## Ag2ZnSb [P2/m]
r2SCAN+rVV10 results
density ρ: 8.59 g cm⁻³
energy relative to the most stable decomposition products: 33 meV atom⁻¹
cohesive energy of the solid: 2.71 eV/atom
density of states at the Fermi level: 0.24 per eV per atom

## orthorhombic Cr₂ZrSe₅ [#36]
r2SCAN+rVV10 results
density ρ: 5.52 g cm⁻³
cohesive energy of the solid: 4.46 eV/atom

## monoclinic LaVF₇ [#15]
r2SCAN+U+rVV10 results
density ρ: 4.38 g cm⁻³
energy relative to the most stable decomposition products: 21 meV atom⁻¹

## orthorhombic In₈GeTe₁₄ [#17]
r2SCAN+rVV10 results
density ρ: 5.63 g cm⁻³
cohesive energy of the solid: 2.97 eV/atom

## BiAuO(SO4) [C2/m]
r2SCAN+rVV10 results
density ρ: 6.80 g cm⁻³
energy relative to the most stable decomposition products: 115 meV atom⁻¹
cohesive energy of the solid: 4.11 eV/atom

## hexagonal ZrFe₅Ge [#194]
r²SCAN results
density ρ: 7.62 g cm⁻³
energy relative to the most stable decomposition products: 208 meV atom⁻¹
cohesive energy of the solid: 4.76 eV/atom
density of states at the Fermi level: 0.45 per eV per atom

## monoclinic Cr₄Si₃ [#10]
r²SCAN results
density ρ: 5.61 g cm⁻³
energy relative to the most stable decomposition products: 44 meV atom⁻¹
cohesive energy of the solid: 4.17 eV/atom
density of states at the Fermi level: 0.48 per eV per atom

## Ru4Si5O20 [C2]
r2SCAN+rVV10 results
density ρ: 4.29 g cm⁻³
cohesive energy of the solid: 5.78 eV/atom

## Ga2SiS5 [I-42d]
r2SCAN+rVV10 results
density ρ: 3.22 g cm⁻³
energy relative to the most stable decomposition products: 18 meV atom⁻¹
cohesive energy of the solid: 4.06 eV/atom

## monoclinic Nb₂VTe₄ [#11]
r2SCAN+rVV10 results
density ρ: 6.84 g cm⁻³
energy relative to the most stable decomposition products: 44 meV atom⁻¹
cohesive energy of the solid: 4.62 eV/atom
density of states at the Fermi level: 0.45 per eV per atom

## orthorhombic In₃O₅ [#63]
r²SCAN results
density ρ: 6.88 g cm⁻³
energy relative to the most stable decomposition products: 228 meV atom⁻¹
cohesive energy of the solid: 4.18 eV/atom

## orthorhombic Yb₂MgF₆ [#64]
r²SCAN results
density ρ: 7.02 g cm⁻³
cohesive energy of the solid: 5.12 eV/atom
density of states at the Fermi level: 0.179 per eV per atom

## tetragonal K₂Pt₄GaAl [#82]
r²SCAN results
density ρ: 9.20 g cm⁻³
cohesive energy of the solid: 3.95 eV/atom
density of states at the Fermi level: 0.252 per eV per atom

## monoclinic Ba₃YN₃ [#12]
r²SCAN results
density ρ: 4.67 g cm⁻³
energy relative to the most stable decomposition products: 82 meV atom⁻¹
cohesive energy of the solid: 4.44 eV/atom
density of states at the Fermi level: 0.44 per eV per atom

## monoclinic CsBi₅Fe₆O₁₇ [#5]
r2SCAN+rVV10 results
density ρ: 6.34 g cm⁻³
energy relative to the most stable decomposition products: 81 meV atom⁻¹
cohesive energy of the solid: 4.66 eV/atom

## hexagonal Ru₃B₄ [#194]
revTPSS results
density ρ: 8.71 g cm⁻³
density of states at the Fermi level: 0.24 per eV per atom

## Ti20CrAl11 [P4/mmm]
r²SCAN results
density ρ: 4.13 g cm⁻³
cohesive energy of the solid: 4.58 eV/atom
density of states at the Fermi level: 0.757 per eV per atom

## La2NiSnS6 [Pmn21]
r2SCAN+rVV10 results
density ρ: 5.20 g cm⁻³
energy relative to the most stable decomposition products: 55 meV atom⁻¹
cohesive energy of the solid: 5.03 eV/atom

## rhombohedral Ru₄GeAs₃ [#146]
r²SCAN results
density ρ: 9.37 g cm⁻³
energy relative to the most stable decomposition products: 170 meV atom⁻¹
cohesive energy of the solid: 4.86 eV/atom
density of states at the Fermi level: 0.60 per eV per atom

## Ba2ThSnO6 [R-3]
r²SCAN results
density ρ: 7.38 g cm⁻³
energy relative to the most stable decomposition products: 28 meV atom⁻¹
cohesive energy of the solid: 6.09 eV/atom

## triclinic CoCrZrO₅ [#2]
r2SCAN+U results
density ρ: 5.64 g cm⁻³
energy relative to the most stable decomposition products: 53 meV atom⁻¹

## rhombohedral FeRh₃Bi₁₂ [#148]
r2SCAN+rVV10 results
density ρ: 10.64 g cm⁻³
energy relative to the most stable decomposition products: 72 meV atom⁻¹
cohesive energy of the solid: 3.37 eV/atom
density of states at the Fermi level: 0.17 per eV per atom

## orthorhombic SrCoO₂F [#74]
r2SCAN+U results
density ρ: 5.49 g cm⁻³
density of states at the Fermi level: 0.056 per eV per atom

## rhombohedral Ti₄B₂N [#166]
r²SCAN results
density ρ: 4.64 g cm⁻³
energy relative to the most stable decomposition products: 78 meV atom⁻¹
cohesive energy of the solid: 6.19 eV/atom
density of states at the Fermi level: 0.79 per eV per atom

## InRhTiO5 [R3m]
r²SCAN results
density ρ: 6.02 g cm⁻³
energy relative to the most stable decomposition products: 241 meV atom⁻¹
cohesive energy of the solid: 5.21 eV/atom
density of states at the Fermi level: 0.19 per eV per atom

## monoclinic ScZr₃Cr₈Al₆C₆ [#8]
r²SCAN results
density ρ: 5.26 g cm⁻³
energy relative to the most stable decomposition products: 17 meV atom⁻¹
cohesive energy of the solid: 5.28 eV/atom
density of states at the Fermi level: 0.31 per eV per atom

## orthorhombic CuSeS₃ [#19]
r2SCAN+rVV10 results
density ρ: 3.79 g cm⁻³
energy relative to the most stable decomposition products: 40 meV atom⁻¹
cohesive energy of the solid: 3.30 eV/atom
density of states at the Fermi level: 0.28 per eV per atom

## HfMnZn2 [P-3m1]
r²SCAN results
density ρ: 9.52 g cm⁻³
energy relative to the most stable decomposition products: 13 meV atom⁻¹
cohesive energy of the solid: 3.35 eV/atom
density of states at the Fermi level: 0.43 per eV per atom

## tetragonal Ta₅O₇ [#123]
r2SCAN+rVV10 results
density ρ: 11.71 g cm⁻³
energy relative to the most stable decomposition products: 58 meV atom⁻¹
cohesive energy of the solid: 7.67 eV/atom
density of states at the Fermi level: 0.19 per eV per atom

## LiNbO3-type ZnSnO3 [R3c]
r²SCAN results
density ρ: 6.86 g cm⁻³
cohesive energy of the solid: 4.39 eV/atom

## orthorhombic Zn₂GeO₃ [#19]
r²SCAN results
density ρ: 5.24 g cm⁻³
energy relative to the most stable decomposition products: 70 meV atom⁻¹
cohesive energy of the solid: 4.06 eV/atom

## orthorhombic Cs₃SI [#63]
r²SCAN results
density ρ: 3.53 g cm⁻³
energy relative to the most stable decomposition products: 46 meV atom⁻¹
cohesive energy of the solid: 2.66 eV/atom